r2SCAN+rVV10 predicts that monoclinic AlMnTe<sub>4</sub> (P2/m) has a resistivity times mean free path along worst axis of 77.3 ×10⁻¹⁶ Ω m². r²SCAN predicts that tetragonal TiY<sub>2</sub>Ge<sub>2</sub> (P4/mbm) has a resistivity times mean free path along worst axis of 72.4 ×10⁻¹⁶ Ω m². r²SCAN predicts that monoclinic ZnPtPd<sub>3</sub> (C2/c) has a resistivity times mean free path along worst axis of 18.0 ×10⁻¹⁶ Ω m². r²SCAN gives monoclinic Al<sub>13</sub>Co<sub>4</sub> (C2/m) a resistivity times mean free path along worst axis of 39.3 ×10⁻¹⁶ Ω m². r²SCAN predicts that rhombohedral W<sub>3</sub>PaRb<sub>2</sub>O<sub>12</sub> (R-3m) has a resistivity times mean free path along worst axis of 45.1 ×10⁻¹⁶ Ω m². r²SCAN gives tetragonal Rh<sub>4</sub>TiMg<sub>2</sub>Ge (P4/mmm) a resistivity times mean free path along worst axis of 26.3 ×10⁻¹⁶ Ω m². r²SCAN gives rhombohedral AlGaCuLa (R3m) a resistivity times mean free path along worst axis of 23.5 ×10⁻¹⁶ Ω m². r²SCAN predicts that monoclinic NbZr<sub>3</sub>Hf<sub>2</sub>N<sub>6</sub> (C2/m) has a resistivity times mean free path along worst axis of 13.1 ×10⁻¹⁶ Ω m². r2SCAN+rVV10 predicts that hexagonal SnTe (P6<sub>3</sub>/mmc) has a resistivity times mean free path along worst axis of 84.2 ×10⁻¹⁶ Ω m². r²SCAN predicts that orthorhombic Ru<sub>3</sub>Nb<sub>13</sub> (Amm2) has a resistivity times mean free path along worst axis of 10.0 ×10⁻¹⁶ Ω m². r²SCAN gives orthorhombic AlTaB (Cmcm) a resistivity times mean free path along worst axis of 37.7 ×10⁻¹⁶ Ω m². r²SCAN predicts that monoclinic Al<sub>9</sub>Pt<sub>3</sub>Y<sub>2</sub> (C2/c) has a resistivity times mean free path along worst axis of 84.2 ×10⁻¹⁶ Ω m² and a spin polarisation of current of 91 %. r²SCAN gives tetragonal AuAgScCa (P4mm) a resistivity times mean free path along worst axis of 13.3 ×10⁻¹⁶ Ω m². r²SCAN predicts that Ta2Nb3Mo2 (C2/m) has a resistivity times mean free path along worst axis of 8.07 ×10⁻¹⁶ Ω m². r²SCAN predicts that tetragonal GaCuPd<sub>4</sub>As (P4/mmm) has a resistivity times mean free path along worst axis of 15.1 ×10⁻¹⁶ Ω m². r²SCAN gives Cu3GeSeS3 (Cm) a resistivity times mean free path along worst axis of 22.8 ×10⁻¹⁶ Ω m².